Calculated properties

the aqueous cleavage of the Si-H bond of Si(SiH3)2(OH)-H (a cluster model of silicon) by HF, 3 further explicit waters, etchant at 1 mol/L, associative path / ωB97M-V/SMD//B3LYP-D4 (remark: this method missed its lab check; the change with temperature is unreliable) / ΔG‡(80 °C, largest rise from reactants or any earlier minimum) 74.9 kJ mol⁻¹ / log₁₀(k_TST/s⁻¹) per bond (80 °C, [etchant] = 1 M) 1.8
m-HfO2, point defect Co(i), charge +3, spin 1, about Ci symmetry, nucleus: Co with 4 O at 1.82 to 1.84 Å and 2 Hf at 2.59 Å, part of the defect and with the most spin / r²SCAN on HSE06 geometries (remark: transition-metal guests' couplings missed their lab check; the orbital term is left out, and may be large; in a test radical the isotropic part was over 25% off the all-electron value) / ⁵⁹Co Fermi contact coupling constant 90.5 MHz / axial hyperfine interaction constant b for Co-59 (A∥ = a + 2b) -22.2 MHz
the reaction 14/3 WSi2(s) + W((CH3)3CN)2(N(CH3)2)2(g) → Si3N4(s) + 19/3 SiC(s) + 17/3 WC(s) + 15 H2(g) / RPBE//rev-vdW-DF2 (remark: this method missed its lab check, putting depositions too far uphill) / ZPE-uncorrected reaction energy (electronic energies only) 0.55 eV / reaction free energy at 200 °C with each gas at 1 bar -9.67 eV / reaction free energy at 300 °C with each gas at 1 bar -11.10 eV / reaction free energy at 400 °C with each gas at 1 bar -12.57 eV
otherwise clean Si(001)-2×1, strained by −3.0% in its plane, reaction SiH2Cl* → SiH2* + Cl* (decomposition of an adsorbed fragment; the group's Cl moves to a surface Si atom that is three or more bonds from its site, and its Si atom bonds to a surface Si atom that is two bonds from its site) at the two atoms of one dimer (Si-SiH2Cl and Si-Cl), 2.22 nm² cell / r²SCAN+rVV10 (remark: not checked against measurements) / E_rxn to the product, at the best site located -0.89 eV
single iridium adatom at an A-type step, with its square microfacet, on Cu(111) / r²SCAN+rVV10 (remark: the adatom is metastable, as it's lower once it enters or rearranges the surface) / ΔE(terrace → step foot) -1.344 eV
Ge on Mo's site in free-standing monolayer 2H-MoS2 / dielectric-dependent range-separated hybrid r²SCAN (remark: such values missed their lab check) / (−2/−1) thermodynamic transition level above the valence band edge 2.34 eV / (−2/−1) thermodynamic transition level below the conduction band edge 0.41 eV / vacuum-aligned ε(-1/-2) -4.32 eV
Bi–NH2 bond cleavage in gas-phase Bi(NH2) / PBE0-D3(BJ)//ωB97X-D3(BJ) (remark: not checked against measurements) / bond dissociation energy at 0 K 2.03 eV
orthorhombic AlY2 [Pnma], r2SCAN-optimized geometry with lattice parameters b < a < c / r²SCAN + SOC / areal ballistic conductance for transport normal to the (001) plane 0.316 ×10¹⁵ S/m² / areal ballistic conductance for transport normal to the (100) plane 0.315 ×10¹⁵ S/m² / areal ballistic conductance for transport normal to the (010) plane 0.239 ×10¹⁵ S/m² / areal ballistic conductance for transport normal to the (110) plane 0.279 ×10¹⁵ S/m² / areal ballistic conductance for transport normal to the (101) plane 0.302 ×10¹⁵ S/m² / areal ballistic conductance for transport normal to the (011) plane 0.271 ×10¹⁵ S/m²